Calculated properties

Mg3ZnCd2S3Se3 [Cm], -1.5% uniaxial strain along [010] | r2SCAN | computed smallest direct gap: 2.225 eV
MgHg2PbS4 [P3m1] | PBE+D3 | computed smallest direct gap: 0.787 eV
Ag₃ClBr₂ [P3̄m1] | GFN1-xTB (tight binding) | computed smallest direct gap: 1.944 eV
ordered In₀.₅Ga₀.₅Se, atomically thin sheet | PBE+D3(BJ) | computed smallest direct gap: 1.639 eV